Simulation summary

Q: What does r2SCAN meta-GGA give for tungsten at the [1-10] tilt Σ3 (111) symmetric coincidence-site-lattice grain boundary in BCC Mo (substituting for Mo 3.8 Å from the boundary plane, one solute atom per 0.69 nm²) (remark: this method missed its lab check)?
A: The segregation energy from a substitutional site in bulk Mo (negative if bound) is 0.03 eV.

Task: estimate the r2SCAN meta-GGA result for Hf at the Mo(110)/α-Al2O3(0001) coincidence interface with Al-terminated α-Al2O3 (most stable interstitial site, one solute atom per 0.77 nm², matched at 11:4 surface cells, rotated by 7.1°, Al2O3 strained by 2.4% and -3.9%) (remark: not checked against measurements; an idealized interface, with no sites tried inside the Al2O3; the cell's two interfaces act on each other across the thin layer).
Answer: segregation energy from a substitutional site in bulk Mo (negative if bound) -0.86 eV

Q: What does r2SCAN meta-GGA give for zirconium at the coincidence-lattice interface of molybdenum (110) with the titanium-terminated (111) face of TiN (substituting on the most compressed Mo site, one solute atom per 0.98 nm², matched at 14:13 surface cells, rotated by 0.8°, TiN strained by 0.2% and -2.7%) (remark: not checked against measurements; an idealized interface, with no sites tried inside the TiN)?
A: The segregation energy from a substitutional site in bulk Mo (negative if bound) is 0.15 eV.

Task: estimate the r2SCAN meta-GGA result for Sc at the Mo(110)/Ru(0001) coincidence interface (substituting on the most open Mo site, one solute atom per 1.05 nm², matched at 15:16 surface cells, rotated by 24.7°, Ru strained by 3% and 0.9%) (remark: not checked against measurements; an idealized interface, with no sites tried inside the Ru).
Answer: segregation energy from a substitutional site in bulk Mo (negative if bound) -0.35 eV

Task: estimate the r2SCAN meta-GGA result for interfacial Hf in the Mo(110)/Si3N4(0001) coincidence interface (beta polymorph of Si3N4) (substituting on the most compressed Mo site, one solute atom per 1.05 nm², matched at 15:2 surface cells, rotated by 19.5°, Si3N4 strained by 3.6% and 1.5%) (remark: not checked against measurements; an idealized interface, with no sites tried inside the Si3N4).
Answer: segregation energy from a substitutional site in bulk Mo (negative if bound) -0.89 eV

Task: estimate the DFT (PBEsol) result for interfacial Cu at coincident Mo(110)/3C-SiC(111) (Si-terminated) (one solute atom per 0.84 nm², matched at 6:5 surface cells, rotated by 19.5°, SiC strained by 2.3% and 0.2%) (remark: not checked against measurements; an idealized interface, with no sites tried inside the SiC).
Answer: segregation energy from a substitutional site in bulk Mo (negative if bound) (most stable site) -0.40 eV